With r2SCAN, we obtain for KLiSb2S4 (Cmcm, No. 63) an electrons per atom (filled shells, K 3p) of 6.0, a band centre from the valence band top (filled shells, K 3p) of -13.91 eV, an electrons per atom (filled shells, Sb 5s) of 1.9, a band centre from the valence band top (filled shells, Sb 5s) of -8.49 eV, an electrons per atom (filled shells, Sb 5p) of 2.3 and an electrons per atom (filled shells, S 3p) of 4.8.
With r2SCAN, we obtain for Nb4W3Mo2 (P-3m1, No. 164) (remark: metallic, and in good metals electrons carry most of the heat) an electronic thermal conductivity by Wiedemann Franz at 300 K of 140 W/(m K), a bulk over shear modulus of 2.57, a longitudinal sound speed of 5.46 km/s, a transverse sound speed of 2.76 km/s, a mean sound speed of 3.10 km/s, a Debye temperature of 361 K and a minimum lattice thermal conductivity of 0.94 W/(m K).
Calculations on Rb3NaCa2F9 (P-3m1, No. 164) with HSE06 yield a calculated gap of one spin of 8.97 eV.
With r2SCAN, we obtain for Y3Pt2Ga9 (Immm, No. 71) (remark: metallic, and in good metals electrons carry most of the heat) a bulk over shear modulus of 1.65, a longitudinal sound speed of 4.62 km/s, a transverse sound speed of 2.68 km/s, a mean sound speed of 2.97 km/s, a Debye temperature of 336 K and a minimum lattice thermal conductivity of 0.80 W/(m K).
Calculations on Ti2Mn3Fe (R-3m, No. 166) with r2SCAN yield a net moment of 0.9 μB per atom.
Calculations on Zr4ON3 (Cmmm, No. 65) with r2SCAN yield an elastic constant (C11) of 403 GPa, an elastic constant (C12) of 111 GPa, an elastic constant (C13) of 206 GPa, an elastic constant (C22) of 491 GPa, an elastic constant (C23) of 113 GPa and an elastic constant (C33) of 409 GPa.
Calculations on Zr2NiRh (P2_1/m, No. 11) with r2SCAN yield an absorption of a small sphere in water (400 to 700 nm) of 13 μm²/μm³ and an absorption of a small sphere in water (700 to 1350 nm) of 4.6 μm²/μm³.
With r2SCAN, we obtain for Ti4AuZn3 (Pmma, No. 51) a states at Fermi level with spin-orbit coupling of 0.50 per eV per atom.
With r2SCAN, we obtain for Na2PO2N (Cmc2_1, No. 36) a field gradient Vzz (O) of 8.70 ×10²¹ V/m², a field gradient's asymmetry (O) of 0.09, a quadrupole coupling size (O) of 5.39 MHz, a highest NQR line (O) of 1.61 MHz, a field gradient Vzz (N) of 6.00 ×10²¹ V/m² and a field gradient's asymmetry (N) of 0.38.
Calculations on LaAsO3 (P2_1/c, No. 14) with r2SCAN yield a bulk modulus of 82 GPa.
With r2SCAN+rVV10, we obtain for C10H10N2O3 (P2_1, No. 4) a nearest neighbours (H–O) of 1.00 Å, a nearest neighbours (H–N) of 1.03 Å, a nearest neighbours (C–H) of 1.08 Å, a nearest neighbours (C–O) of 1.25 Å and a nearest neighbours (C–N) of 1.33 Å.
Calculations on LiSrLaO3 (Pnma, No. 62) with r2SCAN yield a hole mass (along c) of 2.8 m_e, a hole mass (along a) of 3.2 m_e and a hole mass (along b) of 5.6 m_e.